Simulation summary

Within binary-encounter-Bethe (BEB) theory on G0W0 levels//ωB97X-D3(BJ), gaseous Rh(acac) (name: (acetylacetonato)rhodium) (remark: not checked against measurements; a ground state's spin is unsure; spin-contaminated) is found to have a total electron ionization cross section at 8 eV of 0.212 Å², a total electron ionization cross section at 10 eV of 1.48 Å², a total electron ionization cross section at 12 eV of 2.98 Å², a total electron ionization cross section at 15 eV of 5.57 Å², a total electron ionization cross section at 20 eV of 10.6 Å² and a total electron ionization cross section at 30 eV of 17.5 Å². amorphous solid Ru48Si12O40 (melt-and-quench method) was studied in PBEsol (remark: its elements have begun to separate, so it may depend on the cell's size; not fully relaxed; a learned potential made the glass), where its mass-to-volume ratio m/V equals 7.34 g/cm^3. A substitutional Tc impurity at the Ti site in rutile TiO2 (net spin moment: 3 μB for charge 0, 2 μB for charge -1) was studied in r2SCAN (remark: one charge would lose its carrier to a band; depends on the cell's size; the host also self-traps holes; such barriers missed their lab check, and real ones can be far lower), where its classical barrier to hole trapping by the defect in charge state -1, from configuration-coordinate curves equals 0.66 eV. O on N's site with added H near the interface of Al2O3 on GaN(0001) (6.2 Å inside GaN from interface 2, Al2O3/GaN on the (000-1) N face) was studied in TASK (remark: one site in one model; the passivant doesn't stay bonded at the defect; the same calculation in HSE06 missed its lab check), where its E(+2/0) − EV, with EV of GaN equals 1.80 eV. MoNBr* + H* → MoN* + HBr* on the Mo/N-terminated β-Mo2N(001) surface was studied in r2SCAN+rVV10//rev-vdW-DF2 (remark: the same calculation in rev-vdW-DF2 missed its lab check; the path's real top is probably higher; only an estimate, as no saddle converged; the top lies below the separated reactants or products), where its barrier height from the separately adsorbed reactants equals 2.74 eV. substitutional C at a Si site of the coincidence interface joining Si-terminated CoSi2(111) to body-centred cubic Ta(110) (1 solute per 1.22 nm², 5:8 surface unit cell match, twist angle 24.7°, Ta strain 0.5% and -1.5%) was studied in PBEsol (remark: the same calculation in r2SCAN missed its lab check; an idealized interface, with no sites tried inside the Ta; the conductor would break within itself first), where its free-surface minus interface segregation energy per solute atom (Rice-Wang, negative = embrittling), with the solute on the Ta fracture surface equals -0.64 eV. Within ωB97M-V//r2SCAN+rVV10, the ligand transfer F* + HCOOH → HCOO* + HF, which hands HCOO to a top Zr atom (originally bonded to 6 F) on β-ZrF4 (100) surface (periodic surface cell, 1.54 nm² in area) (remark: not checked against measurements; the product has a lower form) is found to have an overall reaction energy, separated reactants to separated products of 0.52 eV and an energy of the desorbed gaseous product relative to its adsorbed state of 0.83 eV. Within PBE0-D3(BJ)/SMD//B3LYP-D4, H3O⁺-mediated hydrolytic rupture of the Ta–N bond of the oxidized tantalum nitride surface model TaO(OH)2-NHTaO(OH)2 in aqueous acid (hydrolytic pathway, 1 M etchant, 3 added explicit waters) (remark: this method missed its lab check; the metal has fewer neighbors than in many solids, so may react far more easily than its film; the metal may hold too few waters; ωB97M-V's barriers on metals are below measured ones; forms with a further bridge, which can be much lower, were left out) is found to have a Δ‡G at 25 °C (greatest increase from the reactants or any preceding local minimum) of 45.1 kJ/mol and a decadic logarithm of the Eyring–Polanyi rate per bond in s⁻¹ at 25 °C with etchant at 1 mol dm⁻³ of 4.9. Within r2SCAN on r2SCAN+rVV10 geometries, intact adsorbed acetic acid on α-Al2O3(0001) after hydroxylation, with 5.1 OH/nm² in terminal and 5.1 OH/nm² in bridging positions (at a coverage of 0.73/nm²) (remark: a bond of the surface opens) is found to have a ΔE_vac relative to the adsorbate-free surface of -0.91 eV. Within r2SCAN, N transport along the (10-12)/[1-210] symmetric tilt grain boundary in hexagonal close-packed Ru (remark: this method missed its lab check) is found to have a [1-210] diffusion activation energy, migration plus any defect formation of 0.76 eV, a [10-1-1] diffusion activation energy, migration plus any defect formation of 1.96 eV, an activation energy in the easiest direction minus the bulk value of -0.24 eV and a segregation-corrected activation energy difference, Qgb + E_seg − Q_bulk (easiest direction) of -1.32 eV. The reaction AsH3(g) + Cl* → AsH2* + HCl(g) (exchange with a surface group; the molecule's H atom bonds to the surface group's Cl atom, and the rest of the molecule stays on the surface) at a surface Ga atom on otherwise clean GaSb(110) (a neighbouring Sb bears H, 1.58 nm² cell) was studied in r2SCAN+rVV10, where its d(H–Cl) at the TS (bond formed) equals 1.31 Å, its TS bond length of the As–H bond that is cleaved equals 2.85 Å, its TS bond length of the Ga–Cl bond that is cleaved equals 2.74 Å and its lower-bound estimate of the transition structure's imaginary frequency equals 256 cm⁻¹. Within ωB97X-D3(BJ), the transition state of the gas-phase reaction Ru(acac)2(CO) + C6H5OH → RuH(OC6H5)(acac)2(CO) (singlet path; second reactant: a molecular model of a phenolic hydroxyl; surface modeled: an oxidised carbon mask, or a resist; acac: acetylacetonate) is found to have a H-O distance (breaking bond) of 2.63 Å, a Mayer bond order of the scissile hydrogen–oxygen bond of 0.00, an incipient Ru–H bond distance of 1.62 Å, a Mayer bond order (MBO) of the Ru–H bond being formed of 0.57, an incipient Ru–O bond distance of 2.03 Å and a Mayer bond order (MBO) of the Ru–O bond being formed of 0.74.